| compound | case | theory | remark | +1/0 CTL referenced to the VBM of amorphous In₂O₃ [eV] |
|---|---|---|---|---|
| O-deficient site (V_O) with 2 F added, close to the a-HfO₂/a-In₂O₃ interface | in the amorphous In₂O₃, 6.5 Å away from interface 1 | HISS | one site in one model; the same calculation in HSE06 missed its lab check | 1.40 |